{"formula": "4H-SiC", "sg": "P63mc", "case": "vacancy of C next to a vacancy of C, on the quasi-cubic site of C and the quasi-cubic site of C, net spin 1 μB at charge +1 and 0 μB at charge 0", "xc": "HISS", "remark": "such values missed their lab check", "vertical emission energy if radiative (electron capture at charge +1) [eV]": 1.07, "vertical photoionization energy (electron release from charge 0) [eV]": 2.20, "vertical emission energy if radiative (hole capture at charge 0) [eV]": 1.48, "vertical photoionization energy (hole release from charge +1) [eV]": 2.61}
{"formula": "monoclinic HfO2", "sg": "P21/c", "case": "Ni on Hf's site, net spin 2 μB at charge 0 and 1 μB at charge -1", "xc": "HSE", "remark": "the spin is unsure; such energies were too low in their lab check", "vertical emission energy if radiative (electron capture at charge 0) [eV]": 3.40}
{"formula": "β-N4Si3", "case": "substitutional bismuth impurity at the silicon site (Bi_Si), M_tot = 0 μ_B at q = +1, M_tot = 1 μ_B at q = 0", "xc": "r²SCAN", "remark": "one charge is never the lowest (negative U); such energies were too low in their lab check", "vertical emission energy if radiative (electron capture at charge +1) [eV]": 2.72, "vertical photoionization energy (electron release from charge 0) [eV]": 4.32, "vertical emission energy if radiative (hole capture at charge 0) [eV]": 0.67, "vertical photoionization energy (hole release from charge +1) [eV]": 2.26}
{"formula": "wurtzite GaN", "sg": "P63mc", "case": "Si on N's site, net spin 1 μB at charge 0 and 0 μB at charge -1", "xc": "HSE", "remark": "such energies were too low in their lab check", "vertical emission energy if radiative (electron capture at charge 0) [eV]": 0.91, "vertical photoionization energy (electron release from charge -1) [eV]": 1.96, "vertical emission energy if radiative (hole capture at charge -1) [eV]": 1.25, "vertical photoionization energy (hole release from charge 0) [eV]": 2.31}
{"formula": "beta-Ga2O3", "sg": "C2/m", "case": "Tc on Ga's site, on the Ga site with 6 O neighbours at a mean 2.00 Å, net spin 3 μB at charge +1 and 2 μB at charge 0", "xc": "HISS", "remark": "such values missed their lab check", "vertical emission energy if radiative (electron capture at charge +1) [eV]": 0.43, "vertical photoionization energy (electron release from charge 0) [eV]": 2.29}
{"formula": "low quartz (O2Si)", "case": "arsenic–hydrogen defect pair (As_Si–H_i), total spin moment of 1 μB in the +1 charge state and 0 μB in the 0 charge state, with a metastable structure in the 0 charge state", "xc": "HSE", "remark": "one charge is never the lowest (negative U); such energies were too low in their lab check", "vertical emission energy if radiative (electron capture at charge +1) [eV]": 3.83, "vertical photoionization energy (electron release from charge 0) [eV]": 7.18, "vertical emission energy if radiative (hole capture at charge 0) [eV]": 0.64, "vertical photoionization energy (hole release from charge +1) [eV]": 3.99}
{"formula": "monoclinic O2Zr", "sg": "P2_1/c, monoclinic", "case": "substitutional rhodium impurity at the zirconium site (Rh_Zr), total spin moment of 1 μB in the -4 charge state and 0 μB in the -5 charge state, with a metastable structure in the -5 charge state", "xc": "r²SCAN", "remark": "one charge is never the lowest (negative U); it has rearranged away from the named sites; one charge would lose its carrier to a band; the host also self-traps holes; such energies were too low in their lab check", "vertical emission energy if radiative (hole capture at charge -5) [eV]": 2.84}
{"formula": "alpha-Al2O3", "sg": "R-3c, rhombohedral", "case": "interstitial ruthenium atom (Ru_i), M_tot = 0 μ_B at q = +2, M_tot = 1 μ_B at q = +1", "xc": "DD-r2SCAN", "remark": "such values missed their lab check", "vertical emission energy if radiative (electron capture at charge +2) [eV]": 1.91, "vertical photoionization energy (electron release from charge +1) [eV]": 5.55, "vertical emission energy if radiative (hole capture at charge +1) [eV]": 4.60, "vertical photoionization energy (hole release from charge +2) [eV]": 8.24}